With transition-state theory on optB88-vdW//r2SCAN+rVV10, we obtain for the reaction O-H* + AsH3 → O-AsH2* + H2 on OH-terminated amorphous SiO$_{2}$ (4.1 OH nm⁻²) (1.45 nm² cell, gas at 10 Pa) (remark: r2SCAN+rVV10 missed its lab check on sticking probabilities; one patch of a glass that a learned potential made; the slab has a lower form; with estimated vibrations) a log10 of the net rate per site in s⁻¹, ignoring competing reactions (150 °C) of -22.9, a log10 of the net rate per site in s⁻¹, ignoring competing reactions (250 °C) of -18.3, a log10 of the net rate per site in s⁻¹, ignoring competing reactions (350 °C) of -15.1 and a log10 of the net rate per site in s⁻¹, ignoring competing reactions (450 °C) of -12.7.
Calculations on the reaction Mo(NtBu)2(NMe2)2 → Mo(NtBu)(NMe2)2* + NtBu* (Mo(NtBu)2(NMe2)2 = bis(tert-butylimido)bis(dimethylamido)molybdenum) at a full inhibitor layer of butanal (bound by butanal → C4H7O* + ½ H2; 4.0 per nm²), less one molecule per cell, on bare W(110) (1.48 nm² cell, gas at 10 Pa) with transition-state theory on rev-vdW-DF2//r2SCAN+rVV10 (remark: not checked against measurements; a product has no bond to the surface, and might desorb; an unconfirmed saddle; its electronic state is in doubt; the product can fall back, so it assumes a further step that takes 1 s; with estimated vibrations) yield a log10 of the net rate per site in s⁻¹, ignoring competing reactions (150 °C) of -25.5, a log10 of the net rate per site in s⁻¹, ignoring competing reactions (250 °C) of -22.8 and a log10 of the net rate per site in s⁻¹, ignoring competing reactions (350 °C) of -22.2.
Calculations on the reaction N-H* + Hf(NMe2)4 → N-Hf(NMe2)3* + HNMe2 (Hf(NMe2)4 = tetrakis(dimethylamido)hafnium) at a full inhibitor layer of CF3COOH (bound by CF3COOH + NH2* → C2O2F3* + NH3; 3.4 per nm²) on amorphous Si$_{3}$N$_{4}$ with 4.3 NH$_{2}$ and 4.3 NH per 100 Å² of surface (1.16 nm² cell, gas at 10 Pa) with transition-state theory on r2SCAN+rVV10 (remark: not checked against measurements; its edge-sharing tetrahedra may be unusually reactive; one patch of a glass that a learned potential made; the slab has a lower form; with estimated vibrations) yield a log10 of the net rate per site in s⁻¹, ignoring competing reactions (150 °C) of -13.2, a log10 of the net rate per site in s⁻¹, ignoring competing reactions (250 °C) of -11.8 and a log10 of the net rate per site in s⁻¹, ignoring competing reactions (350 °C) of -10.9.
Calculations on the reaction [C6H5N]H* + AlMe2(OiPr) → [C6H5N]AlMe(OiPr)* + CH4 (AlMe2(OiPr) = isopropoxodimethylaluminium) at a full inhibitor layer of aniline (bound by aniline + OH* → C6H6N* + H2O; 4.5 per nm²), less one molecule per cell, on amorphous Al2O3 with 7.2 OH per nm² (1.11 nm² cell, gas at 10 Pa) with transition-state theory on rev-vdW-DF2//r2SCAN+rVV10 (remark: not checked against measurements; one patch of a glass that a learned potential made; the slab has a lower form; with estimated vibrations) yield a log10 of the net rate per site in s⁻¹, ignoring competing reactions (150 °C) of -7.8, a log10 of the net rate per site in s⁻¹, ignoring competing reactions (250 °C) of -7.5 and a log10 of the net rate per site in s⁻¹, ignoring competing reactions (350 °C) of -7.2.
With transition-state theory on r2SCAN+rVV10, we obtain for the reaction Ru(dmbd)(CO)3 → C9H9O3Ru* + H* (by C-H scission; Ru(dmbd)(CO)3 = tricarbonyl(2,3-dimethylbutadiene)ruthenium) at a full inhibitor layer of butanal (bound by butanal → C4H7O* + ½ H2; 3.8 per nm²) on bare Ru(0001) (1.57 nm² cell, gas at 10 Pa) (remark: not checked against measurements; a product has no bond to the surface, and might desorb; an unconfirmed saddle; assumes that the H is carried off; the inhibitors move aside, over an unknown barrier; with estimated vibrations) a log10 of the net rate per site in s⁻¹, ignoring competing reactions (150 °C) of -14.6, a log10 of the net rate per site in s⁻¹, ignoring competing reactions (250 °C) of -12.4 and a log10 of the net rate per site in s⁻¹, ignoring competing reactions (350 °C) of -10.8.
Calculations on the reaction Ru(tmm)(CO)3 → Ru(tmm)(CO)2* + CO* (Ru(tmm)(CO)3 = tricarbonyl(trimethylenemethane)ruthenium) at a full inhibitor layer of thiophene (bound by thiophene → C4H3S* + ½ H2; 3.9 per nm²) on bare TiN(100) slab (1.78 nm² cell, gas at 10 Pa) with transition-state theory on r2SCAN+rVV10 (remark: not checked against measurements; from a constrained structure, not a true saddle; its electronic state is in doubt; other bonds change too; the product can fall back, so it assumes a further step that takes 1 s; the top may be a constrained point on the way into the layer; with estimated vibrations) yield a log10 of the net rate per site in s⁻¹, ignoring competing reactions (150 °C) of -22.7, a log10 of the net rate per site in s⁻¹, ignoring competing reactions (250 °C) of -21.0 and a log10 of the net rate per site in s⁻¹, ignoring competing reactions (350 °C) of -19.8.
Calculations on the reaction O-H* + HfCp2Me2 → O-Hf(C5H5)2Me* + CH4 (HfCp2Me2 = bis(cyclopentadienyl)dimethylhafnium) at a full inhibitor layer of acetic acid (bound by AcOH + OH* → C2H3O2* + H2O; 6.7 per nm²), less one molecule per cell, on OH-terminated amorphous HfO$_{2}$ (6.7 OH nm⁻²) (1.19 nm² cell, gas at 10 Pa) with transition-state theory on HSE06-D3(BJ)//r2SCAN+rVV10 (remark: not checked against measurements; a surface atom is drawn up, over an unknown barrier; an unconfirmed saddle; one patch of a glass that a learned potential made; with estimated vibrations) yield a log10 of the net rate per site in s⁻¹, ignoring competing reactions (150 °C) of -12.0, a log10 of the net rate per site in s⁻¹, ignoring competing reactions (250 °C) of -10.2 and a log10 of the net rate per site in s⁻¹, ignoring competing reactions (350 °C) of -8.9.
With transition-state theory on optB88-vdW//r2SCAN+rVV10, we obtain for the reaction [C6H5S]* + Hf(NMe2)4 → NMe2* + [C6H5S]Hf(NMe2)3 (Hf(NMe2)4 = tetrakis(dimethylamido)hafnium) at a full inhibitor layer of benzenethiol (bound by PhSH → C6H5S* + ½ H2; 5.4 per nm²) on clean Cu(111) surface (1.48 nm² cell, gas at 10 Pa) (remark: not checked against measurements; a lower path may exist; an inhibitor lifts off the surface, over an unknown barrier; from a constrained structure, not a true saddle; the final products' energy is unknown; with estimated vibrations) a log10 of the net rate per site in s⁻¹, ignoring competing reactions (150 °C) of -125.8, a log10 of the net rate per site in s⁻¹, ignoring competing reactions (250 °C) of -102.8 and a log10 of the net rate per site in s⁻¹, ignoring competing reactions (350 °C) of -87.1.